β-InSe [P6_3/mmc, #194] / r²SCAN+rVV10 / calculated density 5.47 g/cm³ / energy relative to competing phases -42 meV per atom / energy of cohesion 3.32 eV atom⁻¹ [measured: density = 5.55 g/cm³ (hexagonal)]
Sn2Sb2Te4S [P-3m1, #164] / r²SCAN+rVV10 / calculated density 6.17 g/cm³ / energy relative to competing phases 29 meV per atom / energy of cohesion 3.07 eV atom⁻¹
CaHf2Ir3 [P4/mmm] / r2SCAN meta-GGA / calculated density 14.64 g/cm³ / energy relative to competing phases -3 meV per atom / energy of cohesion 6.90 eV atom⁻¹ / electronic DOS g(EF) 0.42 per eV per atom
GeVO4 [I4_1/amd, #141] / r2SCAN meta-GGA / calculated density 5.05 g/cm³ / energy relative to competing phases 303 meV per atom / energy of cohesion 5.24 eV atom⁻¹
Zr2NiSi [P21/m] / r2SCAN meta-GGA / calculated density 6.40 g/cm³ / energy relative to competing phases 47 meV per atom / energy of cohesion 5.89 eV atom⁻¹ / electronic DOS g(EF) 0.80 per eV per atom
InPd4Rh2NdB [P4mm, #99] / r2SCAN meta-GGA / calculated density 10.58 g/cm³ / energy relative to competing phases 13 meV per atom / electronic DOS g(EF) 0.36 per eV per atom
IrMnCl6 [C2, #5] / r2SCAN meta-GGA / calculated density 3.99 g/cm³ / energy relative to competing phases 4 meV per atom / energy of cohesion 3.30 eV atom⁻¹
Rh12Sr2As7 [P-6, #174] / r2SCAN meta-GGA / calculated density 9.51 g/cm³ / energy relative to competing phases 6 meV per atom / energy of cohesion 4.92 eV atom⁻¹ / electronic DOS g(EF) 0.60 per eV per atom
NiTi2Si2 [C2/m, #12] / r2SCAN meta-GGA / calculated density 5.06 g/cm³ / energy relative to competing phases 32 meV per atom / energy of cohesion 5.48 eV atom⁻¹ / electronic DOS g(EF) 0.67 per eV per atom
Sc3Ge4 [Cmcm] / DFT (PBEsol) / calculated density 5.46 g/cm³ / energy relative to competing phases 22 meV per atom / electronic DOS g(EF) 0.33 per eV per atom
Fe2BaO4 [Cmc2_1, #36] / r2SCAN meta-GGA / calculated density 4.83 g/cm³ / energy relative to competing phases -45 meV per atom / energy of cohesion 5.43 eV atom⁻¹ [measured: density = 4.806 g/cm³ (orthorhombic, X-ray density, XRD Rietveld refinement)]
La2NiP [Cmcm] / r2SCAN meta-GGA / calculated density 5.75 g/cm³ / energy relative to competing phases 38 meV per atom / electronic DOS g(EF) 0.56 per eV per atom
GaMg6Ge2 [Immm, #71] / DFT (PBEsol) / calculated density 3.06 g/cm³ / energy relative to competing phases 37 meV per atom / electronic DOS g(EF) 0.27 per eV per atom
In2TiMg [P4/mmm, #123] / r2SCAN meta-GGA / calculated density 6.19 g/cm³ / energy relative to competing phases -7 meV per atom / energy of cohesion 3.01 eV atom⁻¹ / electronic DOS g(EF) 0.22 per eV per atom
CoLi4TeO6 [C2, #5] / r²SCAN+U / calculated density 4.61 g/cm³ / energy relative to competing phases -23 meV per atom
ZrY5N6 [C2/m, #12] / r2SCAN meta-GGA / calculated density 6.08 g/cm³ / energy relative to competing phases -11 meV per atom / energy of cohesion 6.56 eV atom⁻¹ / electronic DOS g(EF) 0.13 per eV per atom
ScNi2O4 [I4_1/a, #88] / r2SCAN meta-GGA / calculated density 5.64 g/cm³ / energy relative to competing phases 68 meV per atom / energy of cohesion 5.55 eV atom⁻¹
γ-AlTi / r2SCAN meta-GGA / calculated density 3.86 g/cm³ / energy relative to competing phases -21 meV per atom / energy of cohesion 4.58 eV atom⁻¹ / electronic DOS g(EF) 0.75 per eV per atom [measured: AlTi (L1_0, P4/mmm): cohesive energy = 4.51 eV per atom; AlTi (γ, P4/mmm): density = 3.7 g/cm³]
MgCu2SiS4 [I-42m, #121] / r2SCAN meta-GGA / calculated density 3.44 g/cm³ / energy relative to competing phases 3 meV per atom / energy of cohesion 4.09 eV atom⁻¹ [measured: MgCu2SiS4 (orthorhombic, Pmn21): density = 3.392 g/cm³ (from X-ray cell)]
Al6C3N2 [R-3m] / r2SCAN meta-GGA / calculated density 3.16 g/cm³ / energy relative to competing phases 57 meV per atom / energy of cohesion 5.59 eV atom⁻¹ [measured: density = 3.076 g/cm³ (X-ray density, X-ray diffraction)]
YSe2 [C2/m, #12] / r2SCAN meta-GGA / calculated density 4.85 g/cm³ / energy relative to competing phases 59 meV per atom / energy of cohesion 4.84 eV atom⁻¹
Al14Sr12O33 [I-4, #82] / r²SCAN+rVV10 / calculated density 3.51 g/cm³ / energy relative to competing phases 27 meV per atom / energy of cohesion 6.17 eV atom⁻¹
Hg3MgSe4 [P-43m, #215] / r²SCAN+rVV10 / calculated density 6.93 g/cm³ / energy relative to competing phases 37 meV per atom / energy of cohesion 2.38 eV atom⁻¹
CdHf2C [Cmcm, #63] / r2SCAN meta-GGA / calculated density 11.72 g/cm³ / energy of cohesion 6.00 eV atom⁻¹ / electronic DOS g(EF) 0.312 per eV per atom
V9O22 [P-1, #2] / r²SCAN+U / calculated density 3.53 g/cm³
InTe-II / r2SCAN meta-GGA / calculated density 6.67 g/cm³ / energy relative to competing phases 85 meV per atom / electronic DOS g(EF) 0.46 per eV per atom [measured: InTe (I4/mcm): density = 6.29 g/cm³ (298 K)]
InS [Fm-3m] / r²SCAN+rVV10 / calculated density 5.53 g/cm³ / energy relative to competing phases 146 meV per atom / energy of cohesion 3.42 eV atom⁻¹ / electronic DOS g(EF) 0.50 per eV per atom [measured: InS (Pnnm): density = 5.18 g/cm³]
CdHg3Te4 [P-43m, #215] / r²SCAN+rVV10 / calculated density 7.32 g/cm³ / energy relative to competing phases 4 meV per atom / energy of cohesion 1.94 eV atom⁻¹ / electronic DOS g(EF) 0.00 per eV per atom
GaMn2Ge [I4mm, #107] / r2SCAN meta-GGA / calculated density 6.67 g/cm³ / energy relative to competing phases 88 meV per atom / energy of cohesion 3.40 eV atom⁻¹ / electronic DOS g(EF) 0.32 per eV per atom
zinc-blende InSb [F-43m, #216] / r2SCAN meta-GGA / calculated density 5.58 g/cm³ / energy relative to competing phases -233 meV per atom / energy of cohesion 2.72 eV atom⁻¹ [measured: density = 5.775 g/cm³ (298 K), cohesive energy = 128.5 kcal/mol]
AlCo3 [Fm-3m, #225] / r2SCAN meta-GGA / calculated density 7.48 g/cm³ / energy relative to competing phases 43 meV per atom / energy of cohesion 4.67 eV atom⁻¹ / electronic DOS g(EF) 0.71 per eV per atom
CaTe3O8 [P4_2/m, #84] / r²SCAN+rVV10 / calculated density 6.04 g/cm³ / energy relative to competing phases 14 meV per atom / energy of cohesion 4.30 eV atom⁻¹ [measured: CaTe3O8 (carlfriesite, C2/c): density = 5.699 g/cm³ (calculated from cell, X-ray)]